Simulation summary

[PET-OMAD-S (machine-learned potential)] TiNb3Mo2Al4 [P1]: polycrystalline shear wave velocity = 3.182 km/s, elastic Debye temperature θD = 420.3 K
[DFT (r2SCAN)] V6Pd3NiAg2 [C2/m]: polycrystalline shear wave velocity = 2.812 km/s, elastic Debye temperature θD = 390.3 K